Calculated properties

According to r2SCAN, Sc8AsP3Se4 [R-3m] has a R at λ = 450 nm of 32 %, a R at λ = 550 nm of 28 %, a R at λ = 633 nm of 26 % and a R at λ = 650 nm of 25 %.
At the r2SCAN+rVV10 level, KGeSe3 [P-1] shows a selenium 4p band centre (filled states only, valence band top at zero) of -2.14 eV.
According to r2SCAN, Nb5RuIr4 [P4/mmm] has a CIELAB lightness L* of 81, an a* (CIELAB colour) of -3, a CIELAB b* of -4 and a C* of 5.
According to r2SCAN, Mg2InAl [R-3m] has a g(E_F) of 0.37 per eV per atom.
At the r2SCAN level, Mg14ZrZn [P-6m2] (remark: metallic, and in good metals electrons carry most of the heat) shows a bulk modulus divided by modulus of rigidity of 1.96, a P-wave velocity V_P of 5.63 km/s, a speed of sound (transverse waves) of 3.10 km/s, an average acoustic velocity of 3.46 km/s, a Debye temp. of 368 K and a glass limit of κ_lat of 0.84 W/m·K.
At the r2SCAN+rVV10 level, C14H16O2 [P-1] shows an electron effective mass m_n* (density of states) of 7.5 m_0, a conduction band effective density of states N_c at 300 K of 5.1e+20 per cm³, an energy difference between the first and second conduction bands of 0.01 eV, a hole mass of 9.0 m_0, a density of states effective mass of holes of 8.5 m_0 and an effective valence band density of states (300 K) of 6.2e+20 per cm³.
According to r2SCAN, La2NiRh3Ga4 [P-4m2] has an elastic constant C11 of 147 GPa, an elastic constant C12 of 82.1 GPa, an elastic constant C13 of 113 GPa, an elastic constant C33 of 157 GPa, an elastic constant C44 of 34.0 GPa and an elastic constant C66 of 10.5 GPa.
At the r2SCAN level, Ti6MoZn5 [Cmmm] shows an unscreened Drude plasma energy of 2.47 eV, a minimum unscreened plasma energy over polarizations of 1.82 eV, a first (lowest) plasmon energy of 15.45 eV, a solar energy absorption of an opaque layer of 45 %, a T_lum (film thickness 10 nm) of 19 % and an energy width ΔE of the hyperbolic window of 0.00 eV.
According to r2SCAN, Sc5Pd3 [P63/mcm] has a plasma frequency ω_p of 2.43 eV, an rms Fermi velocity ⟨v_F²⟩^(1/2) of 2.22 ×10⁵ m/s, a ρ_0 × λ of 19.7 ×10⁻¹⁶ Ω m², a smallest principal plasma frequency of 2.22 eV, a highest plasma frequency ω_p in any direction of 2.79 eV and a resistivity scaling figure of merit ρλ for the best axis of 15.5 ×10⁻¹⁶ Ω m².
Experiment gives MoO3 (Pnma) a refractive index of 2.3 and an electronic permittivity of 5.31. According to r2SCAN shifted to the HSE06 gap, MoO3 [P-1] has a n(0) of 2.37, a high-frequency dielectric constant ε_∞ of 5.62, a refractive index at 589 nm of 2.50, a Δn (long-wavelength limit) of 0.155, an optical anisotropy Δn (589 nm) of 0.208 and a V_d of 14.
According to r2SCAN, Ca5Mg4Zn [P4/mmm] has a bulk modulus K of 28 GPa.
At the r2SCAN+rVV10 level, Ba6GaBr5 [C2/m] shows a first-neighbor distance r(Ba–Ga) of 3.22 Å and a first-neighbor distance r(Ba–Br) of 3.34 Å.